Simulation summary

crystal, symmetry, case, method, median free path (heat carriers) [nm], median speed (heat carriers) [km/s], median lifetime (heat carriers) [ps]
antiperovskite Ca3SnO, Pm-3m, at 600 K, r2SCAN meta-GGA, 5.7, 2.7, 2.9
barium magnesium copper phosphide Ba2Mg2CuP3, P63/mmc, at 300 K, r2SCAN meta-GGA, 11, 2.5, 7.7
Ba3Sc2O5S, P4/mmm, at 600 K, r2SCAN meta-GGA, 2.3, 2.6, 1.6
calcium ferrite, Cmcm, at 300 K, r2SCAN+U, 23, 3.8, 5.5
lanthanum cobalt chromium oxide La2CoCrO6, R-3, at 600 K, r2SCAN+U, 2.3, 2.8, 1.1
barium magnesium platinum oxide Ba3MgPt2O9, P63/mmc, at 600 K, r2SCAN meta-GGA, 12, 2.4, 5.2
Sr6YScB6O18, R-3, at 600 K, r2SCAN meta-GGA, 6.5, 2.9, 1.9
ordered BeSe0.5S0.5, P-4m2, at 300 K, r2SCAN meta-GGA, 210, 3.7, 56
NiAlCrO4, P41, at 600 K, r2SCAN+U, 15, 3.9, 3.1
Ba3B6O13H2, Pc, at 300 K, r2SCAN meta-GGA, 5.0, 2.6, 2.9
Cd2OSe, I-42d, at 300 K, r2SCAN meta-GGA, 49, 1.6, 23
palladium zirconium fluoride PdZrF6, P-31c, at 300 K, r2SCAN meta-GGA, 15, 1.9, 7.6